Ru occupying an Al site at the coincidence-site-lattice Σ7 (321)[-111] symmetric tilt boundary in CsCl-type NiAl, solute on the Al site 2.8 Å away from the interface plane, boundary area of 0.92 nm² per solute atom / r2SCAN (remark: not checked against measurements) / segregation energy E_seg (zero: solute substituting in bulk NiAl, negative: bound) -0.38 eV